At the r2SCAN + one-dimensional multiphonon theory with HSE06 coupling level, Sc on Hf's site next to a vacancy of O in monoclinic HfO2 [P21/c] (on the O site with 4 Hf neighbours at a mean 2.20 Å, net spin 1 μB at charge 0 and 0 μB at charge -1, in a metastable form at charge 0) (remark: such values missed their lab check badly, and real capture can be far faster) shows a direct non-radiative multiphonon capture cross-section for electrons at room temperature, defect initially in charge state 0 of 1.8e-15 cm².